Simulation summary

With r2SCAN, we obtain for an O atom (bonded to 1 Ga and 2 Zn; to 1 In, 1 Ga and 2 Zn without the defect; 2.63 Å from the defect) at an O vacancy (charge 0; the missing O was bonded to 1 Ga and 2 Zn; nearest metals Zn at 1.5 Å, Ga at 1.7 Å, Zn at 1.9 Å, Zn at 3.2 Å and Zn at 3.5 Å) in amorphous InGaZnO$_{4}$ generated with a cooling rate of 3 K/ps (remark: such values missed their lab check; a learned potential made the glass) a ¹⁷O QCC (C_Q) of 3.64 MHz and an asymmetry parameter η of the electric field gradient tensor of 0.76.